Calculated properties

hexagonal As1 Hf4 N2 Sn1 (P-6m2, hexagonal)
functional: WC
calculated band gap: 0.00 eV

SnAs2S2Te2 (R3m)
functional: LDA
volume: 23.8 Å³/atom

monoclinic P1 Sb3 Sn2 Zn2 (C2, monoclinic)
functional: LDA
remark: doubtful: the gap is so narrow that the bands may be crossed or inverted
calculated band gap: 0.08 eV

tetragonal Br2 Cl4 Cs2 Te1 (I4/mmm, tetragonal)
functional: PET-OMat-S (machine-learned potential)
volume: 37.2 Å³/atom

cubic Pd7 V1 (Fm-3m, cubic)
functional: r²SCAN
density of states within about 0.2 eV of the Fermi level: 1.254 states/eV per atom
spin polarisation near the Fermi level: 45.13 %
largest spin moment on one atom: 2.162 μB

orthorhombic Ge1 Sr2 Zn3 (Pmm2, orthorhombic)
functional: HSE06
density of states within about 0.2 eV of the Fermi level: 0.374 states/eV per atom

tetragonal Mg1 S5 Zn4 (I-4m2, tetragonal)
functional: PET-MAD-S 1.6 (machine-learned potential)
elastic constant C44: 42.24 GPa
Poisson's ratio (Hill average): 0.313
longitudinal speed of sound in a polycrystal: 5.545 km/s
transverse speed of sound in a polycrystal: 2.893 km/s
elastic Debye temperature: 354.1 K

tetragonal Ge4 Nb3 Ti1 Zr4 (I-42m, tetragonal)
functional: AM05
volume: 18.1 Å³/atom